[DFT (r2SCAN)] BaFe2ZrO6 [P4/mmm]: density = 6.367 g/cm³, mean distance to the nearest neighbour = 2.051 Å, lattice constant a = 3.867 Å, lattice constant c = 7.608 Å, mean distance from the Zr site to its 12 nearest neighbours = 2.563 Å
[DFT-PBEsol] TaAl5 [R-3c]: density = 5.448 g/cm³, mean distance to the nearest neighbour = 2.741 Å, lattice constant a = 5.017 Å, lattice constant c = 26.50 Å, mean distance from the Ta site to its 12 nearest neighbours = 2.826 Å
[DFT (r2SCAN)] Hf2ZrNbO8 [P2]: density = 6.707 g/cm³, mean distance to the nearest neighbour = 2.046 Å, lattice constant a = 5.654 Å, lattice constant b = 5.647 Å, lattice constant c = 5.901 Å, β of the conventional cell = 118.5 °
[DFT-PBE] CaPbHf2O6 [P4/mmm]: density = 8.200 g/cm³, mean distance to the nearest neighbour = 2.230 Å, lattice constant a = 4.137 Å, lattice constant c = 8.284 Å, mean distance from the Hf site to its 6 nearest neighbours = 2.070 Å
[DFT-PBE] CdCuSb [F-43m]: density = 7.586 g/cm³, mean distance to the nearest neighbour = 2.766 Å, lattice constant a = 6.388 Å, mean distance from the Cd site to its 4 nearest neighbours = 2.766 Å; vs lab value: a = 6.262 Å (cubic fluorite-like)
[DFT-PBE] fcc Ca [Fm-3m], uniaxial [001] strain of -2%: density = 1.580 g/cm³, mean distance to the nearest neighbour = 3.887 Å, shortest distance from Ca to its first shell of neighbours = 3.887 Å, longest distance from Ca to its first shell of neighbours = 3.943 Å, mean transverse strain = 0.884 %; vs lab value: unstrained Ca (fc cubic, Fm-3m): density = 1.55 g/cm³ (293 K)
[DFT-PBEsol] Sr2HfSnO6 [Fm-3m]: density = 6.960 g/cm³, mean distance to the nearest neighbour = 2.208 Å, lattice constant a = 8.155 Å, mean distance from the Hf site to its 6 nearest neighbours = 2.039 Å
[DFT-PBE] hcp Nb [P63/mmc]: density = 8.289 g/cm³, mean distance to the nearest neighbour = 2.867 Å, lattice constant a = 2.867 Å, lattice constant c = 5.228 Å, mean distance from the Nb site to its 12 nearest neighbours = 2.981 Å; vs lab value: Nb (bc cubic, Im-3m): density = 8.57 g/cm³ (293 K)
[DFT (r2SCAN)] cubic double perovskite Sr2MnWO6: density = 6.494 g/cm³, mean distance to the nearest neighbour = 2.124 Å, lattice constant a = 8.050 Å, mean distance from the Mn site to its 6 nearest neighbours = 2.104 Å; vs lab value: density = 6.59 g/cm³ (cubic, (NH4)3FeF6 type, calculated from lattice constant), a = 8.01 Å (cubic, (NH4)3FeF6 type)
[DFT-PBE] HfWNbC3 [P3m1]: density = 11.99 g/cm³, mean distance to the nearest neighbour = 2.230 Å, lattice constant a = 3.181 Å, lattice constant c = 7.766 Å, mean distance from the Nb site to its 6 nearest neighbours = 2.250 Å
[DFT-PBEsol] Ti2SeS [P-6m2]: density = 5.583 g/cm³, mean distance to the nearest neighbour = 2.484 Å, lattice constant a = 3.279 Å, lattice constant c = 6.605 Å, mean distance from the Ti site to its 6 nearest neighbours = 2.513 Å
[DFT-PBEsol] Ge5SSe2Te2 [P1]: density = 5.742 g/cm³, mean distance to the nearest neighbour = 2.626 Å, lattice constant a = 5.739 Å, lattice constant b = 5.746 Å, lattice constant c = 14.42 Å